First-principles data

Crystal  Symmetry  Case  experiment  Functional  Remark  Result
BaB2S4  Cc, #9  +2.4% equibiaxial strain in (100)  -  DFT-r2SCAN  -  hole effective mass m_h* harmonically averaged over directions 1.922 m_e
BaCaF4  P4/mmm, #123  +2% equibiaxial strain in (001)  -  DFT-PBE  doubtful  hole effective mass m_h* harmonically averaged over directions 2.651 m_e
ideal β-cristobalite SiO2  -  under 1.5 GPa pressure  -  WC  doubtful  hole effective mass m_h* harmonically averaged over directions 1.543 m_e
Pb2ZrTiO6  Pmm2, #25  -  -  SCAN  doubtful  hole effective mass m_h* harmonically averaged over directions 0.537 m_e
Pb2CaI6  P3m1, #156  -  -  DFT (LDA)  -  hole effective mass m_h* harmonically averaged over directions 0.690 m_e
Hf3ZrSe8  -  sheet, uniaxial strain ε_xx = +3%, x ∥ shortest lattice vector  -  DFT-PBE  -  hole effective mass m_h* harmonically averaged over directions 0.179 m_e; E_strain 6.963 meV per atom; uniaxial stress as force per unit width (positive for tension) 1.799 N/m
LiMg6GaO8  P4/mmm, #123  -1% uniaxial strain parallel to [110]  -  MS2  -  hole effective mass m_h* harmonically averaged over directions 1.377 m_e
KScTi2O6  I-42m, #121  -  -  DFT-PBE  -  hole effective mass m_h* harmonically averaged over directions 1.095 m_e
HfZrO4  P-4m2, #115  -  -  vdW-DF-C09  doubtful  hole effective mass m_h* harmonically averaged over directions 1.186 m_e
NaMnBi  P4/nmm, #129  -0.75% equibiaxial strain in (110)  unstrained NaMnBi (PbFCl type, P4/nmm): ordered moment 4.58 μB (for Mn, extrapolated to 0 K)  DFT (LDA)  -  hole effective mass m_h* harmonically averaged over directions 0.287 m_e; maximum local spin moment 3.702 μ_B
HfSn2SiO8  Pmmm, #47  -1% equibiaxial strain in (001)  -  DFT-r2SCAN  -  hole effective mass m_h* harmonically averaged over directions 2.065 m_e; E_strain 4.977 meV per atom; average in-plane stress (tensile positive) -6.775 GPa
HfSi5C6  P3m1, #156  -  -  GLLB-SC  -  hole effective mass m_h* harmonically averaged over directions 0.717 m_e
YScGaN3  P3m1, #156  -  -  DFT (LDA)  -  hole effective mass m_h* harmonically averaged over directions 0.606 m_e
ScInGa2O6  Cm, #8  -1% equibiaxial strain in (001)  -  DFT (LDA)  doubtful  hole effective mass m_h* harmonically averaged over directions 4.088 m_e
GeZrSi2O8  I-4m2, #119  -  -  DFT-r2SCAN  -  hole effective mass m_h* harmonically averaged over directions 2.019 m_e
Y2Al3BN6  P3m1, #156  -  -  DFT-r2SCAN  -  hole effective mass m_h* harmonically averaged over directions 1.024 m_e
BaSrTi2O6  P4/mmm, #123  -  -  DFT-PBEsol  doubtful  hole effective mass m_h* harmonically averaged over directions 1.148 m_e
Al4TeSe2S  P3m1, #156  -0.8% uniaxial strain parallel to [1-100]  -  DFT (LDA)  -  hole effective mass m_h* harmonically averaged over directions 0.305 m_e
PbSiN2  P3m1, #156  -  -  PBE+D3(BJ)  -  hole effective mass m_h* harmonically averaged over directions 0.439 m_e
Sc2InAlN4  P2/m, #10  -3% (010) biaxial strain, out-of-plane dimension fixed  -  DFT-PBE  doubtful  hole effective mass m_h* harmonically averaged over directions 0.456 m_e
rhombohedral KNbO3  R3m  -  -  DFT-PBE  doubtful  hole effective mass m_h* harmonically averaged over directions 1.697 m_e
ZnPtO3  Cmcm, #63  under 2 GPa pressure  -  DFT-PBE  doubtful  hole effective mass m_h* harmonically averaged over directions 1.470 m_e
AgCu5I6  Pm  +1.5% uniaxial strain along [010]  -  PBE+D3+SOC  -  hole effective mass m_h* harmonically averaged over directions 0.422 m_e
MnBiS2Cl  C2/m, #12  +1% equibiaxial strain in (001)  -  BLYP+U  -  hole effective mass m_h* harmonically averaged over directions 0.714 m_e; maximum local spin moment 4.596 μ_B